r²SCAN predicts that Cl|Ge1Si2Ge2|H at −1% strain with 10.5×10¹² electrons per cm² has a gate bias (VG) of -0.0862 V and a SiO₂-equivalent thickness of the total gate capacitance of 1.62 nm.

r²SCAN predicts that WO3 in P6mm has a formation energy per atom of -2.29 eV atom⁻¹. Measurements on WO3 (P21/c) find a formation enthalpy of -200.84 kcal/mol, or -2.1773 eV/atom (298 K).

GGA-PBEsol gives Ba2ThAs2 in P-3m1 a calculated density of 5.80 g cm⁻³ and a DOS(EF) of 0.57 per eV per atom.

PBEsol predicts that Ge: germanium with 1 F and 1 Ge added, in charge state +1, structure 0ec799 has an E_rel (start = 0) of -0.99 eV.

r²SCAN gives tetragonal ScBi2O4Cl in P4/mmm a net spin moment of 0.00 μB per atom.

r2SCAN gives Nb-doped WS2 (10^19.2 cm⁻³) grown at 700 °C with an anion share of 0 a decimal logarithm of the hole number density per cubic centimetre of 18.61, an acceptor transition level relative to the VBM of 0.110 eV and a dopant supersaturation of -0.333 eV.

HSE (33% exact exchange) defect energies with PBEsol corrections in mass action gives GaAs with 8% GaSb, doped with 10^19.35 cm⁻³ Zn, grown at 500 °C with anion share 0.6 and 10^−1 bar of hydrogen, annealed at 400 °C a decimal logarithm of the hole number density per cubic centimetre of 19.35 and a decimal logarithm of the compensation charge density in cm⁻³ of 14.78.

r²SCAN gives the (100) surface of antiperovskite Ca3PbO in Pm-3m (remark: may be polar) a specific surface energy of 1.03 J/m2.